r2SCAN+U gives F6 Li2 Mn1 Pb1 (R3) a net magnetic moment of 0.00 μB per atom.
r2SCAN gives Ba3Pu4O12 (Im-3) a net magnetic moment of 0.00 μB per atom.